Formula & Space group & System & measured & Method & Workfunction [eV] \\
\hline
monoclinic ordered Ta$_{2.5}$Nb$_{2.5}$Mo(11-1) & C2/m & - & - & r²SCAN & 3.88 \\
monoclinic Zr$_5$Se(001) & C2/m & - & - & r²SCAN & 3.82 \\
Sc & Fm-3m & (110) surface & Sc (P63/mmc): work function = 3.6 eV & r²SCAN & 3.26 \\
SrRh3Zn2 & P6/mmm & (21-32) surface & - & r2SCAN+rVV10 & 3.97 \\
cubic Co$_8$N(110) & Fm-3m & - & - & r²SCAN & 4.52 \\
tetragonal BaAgInSn$_2$(112) & I-4m2 & - & - & r2SCAN+rVV10 & 3.98 \\
hexagonal Hf$_3$Sn(20-21) & P6$_3$/mmc & - & - & r2SCAN+rVV10 & 4.16 \\
Lu2Au2Sn & P4/mbm & (111) surface & - & r²SCAN & 3.74 \\
VNi6Ge & P4/mmm & (111) surface & - & r²SCAN & 4.54 \\
tetragonal BaAl$_2$Si$_2$(105) & I4/mmm & - & - & r²SCAN & 3.31 \\
ZrCu2Cd & Fm-3m & (111) surface & - & r²SCAN & 4.38 \\
tetragonal CuAg$_5$(102) & P4/mmm & - & - & r²SCAN & 4.35 \\
cubic HfAl$_2$(311) & Fd-3m & - & - & r²SCAN & 4.13 \\
orthorhombic Ni$_5$Al$_3$(110) & Cmmm & NSP calculation & - & r²SCAN & 4.65 \\
rhombohedral Bi$_2$AsTe(10-14) & R-3m & - & - & r2SCAN+rVV10 & 4.13 \\
tetragonal Sr$_2$As(101) & I4/mmm & - & - & r²SCAN & 2.62 \\
tetragonal V$_3$CrIr$_4$(201) & P4/mmm & - & - & r²SCAN & 4.66 \\
hexagonal MgNi$_3$B$_2$(10-11) & P6$_4$22 & NSP calculation & - & r²SCAN & 4.45 \\
orthorhombic Sr$_3$Ga$_4$(001) & Immm & - & - & r²SCAN & 2.54 \\
orthorhombic NbV$_3$C$_2$(110) & Imma & - & - & r2SCAN+rVV10 & 4.59 \\
Ti2WIn & Fm-3m & (111) surface & - & r²SCAN & 4.02 \\
tetragonal Tb$_2$MgGe$_2$(110) & P4/mbm & - & - & PBEsol & 3.39 \\
tetragonal Sc$_4$RhIn$_3$(110) & P4/mmm & - & - & r²SCAN & 3.84 \\
tetragonal Nd$_5$Ni$_2$Sb(102) & I4/mcm & NSP calculation & - & r²SCAN & 3.00 \\